Calculated properties

Crystal	Case	Method	Remark	Result
amorphous gallium zinc oxide with an atomic Ga:Zn ratio of 1:1	Ga atom (bonded to 4 O; 3.63 Å from the defect) at an O vacancy holding one H (charge -1; as H on metal; the missing O was bonded to 2 Ga and 1 Zn; nearest metals Zn at 1.7 Å, Ga at 1.7 Å, Ga at 2.1 Å, Zn at 3.4 Å and Ga at 3.5 Å)	HSE06 on r²SCAN geometries	such values missed their lab check; a learned potential made the glass; metals trap two of the electrons; the sign means little, as η is near 1	quadrupole coupling C_Q of ⁷¹Ga 9.8 MHz
amorphous indium gallium oxide with an atomic In:Ga ratio of 1:2	Ga atom (bonded to 5 O; 3.88 Å from the defect) at an O vacancy (charge +2; the missing O was bonded to 1 In and 2 Ga; nearest metals Ga at 1.7 Å, Ga at 2.0 Å, In at 2.5 Å, Ga at 3.0 Å and Ga at 3.0 Å)	r2SCAN meta-GGA	such values missed their lab check; a learned potential made the glass	quadrupole coupling C_Q of ⁷¹Ga -10.2 MHz; field-gradient asymmetry η 0.78
amorphous 1:4:1 indium-gallium-zinc oxide	Ga atom (neighbours O at 1.86, 1.86, 1.96, 1.97 and 1.99 Å; nearest metal Zn at 2.87 Å; 3.83 Å from the defect) at an O vacancy (charge +2; the missing O was bonded to 2 Ga and 1 Zn; nearest metals Ga at 2.2 Å, Zn at 2.5 Å, Ga at 2.9 Å, Ga at 3.0 Å and Ga at 3.2 Å)	LAK on r²SCAN geometries	such values missed their lab check; a learned potential made the glass; includes a lasting rearrangement of the glass	quadrupole coupling C_Q of ⁷¹Ga -14.4 MHz; field-gradient asymmetry η 0.67
amorphous gallium zinc oxide with an atomic Ga:Zn ratio of 5:1	Ga atom (bonded to 4 O; 3.16 Å from the defect) at an O vacancy holding one H (charge +1; as H on metal; the missing O was bonded to 2 Ga and 1 Zn; nearest metals Ga at 1.6 Å, Zn at 2.3 Å, Ga at 2.8 Å, Ga at 2.8 Å and Ga at 3.2 Å)	r2SCAN meta-GGA	such values missed their lab check; a learned potential made the glass	quadrupole coupling C_Q of ⁷¹Ga -11.4 MHz; field-gradient asymmetry η 0.77
amorphous In-Ga oxide (In:Ga = 1:5)	Ga atom (bonded to 4 O at 1.85 to 1.91 Å), defect-free, quenched sample 8	HSE06 on r²SCAN geometries	such values missed their lab check; a learned potential made the glass	quadrupole coupling C_Q of ⁷¹Ga 21.0 MHz
amorphous gallium zinc oxide with an atomic Ga:Zn ratio of 2:1	Ga atom (bonded to 5 O; 3.32 Å from the defect) at an O vacancy holding one H (charge +1; as H on metal; the missing O was bonded to 2 Ga and 2 Zn; nearest metals Ga at 2.2 Å, Zn at 2.4 Å, Ga at 2.4 Å, Zn at 2.6 Å and Ga at 3.5 Å)	r2SCAN meta-GGA	such values missed their lab check; a learned potential made the glass	quadrupole coupling C_Q of ⁷¹Ga -12.1 MHz; field-gradient asymmetry η 0.89
amorphous Ga2O3	Ga atom (bonded to 4 O at 1.79 to 1.92 Å), defect-free, quenched sample 8	r2SCAN meta-GGA	such values missed their lab check; a learned potential made the glass	quadrupole coupling C_Q of ⁷¹Ga 14.8 MHz; field-gradient asymmetry η 0.78
amorphous In-Ga oxide (In:Ga = 2:1)	Ga atom (bonded to 5 O; 3.93 Å from the defect) at an O vacancy (charge 0; the missing O was bonded to 4 In; nearest metals In at 1.8 Å, In at 2.1 Å, In at 2.3 Å, In at 2.7 Å and Ga at 3.7 Å)	r2SCAN meta-GGA	such values missed their lab check; a learned potential made the glass; the sign means little, as η is near 1	quadrupole coupling C_Q of ⁷¹Ga 12.2 MHz; field-gradient asymmetry η 0.96
amorphous In-Ga-Zn oxide (In:Ga:Zn = 2:3:1)	Ga atom (bonded to 5 O at 1.83 to 2.20 Å), defect-free, quenched sample 8	HSE06 on r²SCAN geometries	such values missed their lab check; a learned potential made the glass; the sign means little, as η is near 1	quadrupole coupling C_Q of ⁷¹Ga -13.7 MHz
amorphous In-Ga-Zn oxide (In:Ga:Zn = 3:2:1)	Ga atom (neighbours O at 1.83, 1.86 and 1.89 Å; H at 1.63 Å; nearest metal Zn at 3.22 Å; 1.63 Å from the defect) at an O vacancy holding one H (charge -1; as H on metal; the missing O was bonded to 1 In, 1 Ga and 1 Zn; nearest metals Zn at 1.9 Å, Ga at 1.9 Å, In at 2.2 Å, Ga at 3.2 Å and In at 3.7 Å)	LAK on r²SCAN geometries	such values missed their lab check; a learned potential made the glass; metals trap two of the electrons, and in HSE06 such forms are almost never as stable as charge +1	quadrupole coupling C_Q of ⁷¹Ga 19.9 MHz; field-gradient asymmetry η 0.60
amorphous 1:2:1 indium-gallium-zinc oxide	Ga atom (bonded to 5 O; 2.64 Å from the defect) at interstitial H (charge -1; as H on metal; nearest metals Ga at 1.5 Å, Ga at 2.6 Å, Ga at 2.8 Å, Ga at 3.4 Å and Zn at 3.4 Å)	HSE06 on r²SCAN geometries	such values missed their lab check; a learned potential made the glass; usually not the lowest form at this charge; includes a lasting rearrangement of the glass	quadrupole coupling C_Q of ⁷¹Ga -25.4 MHz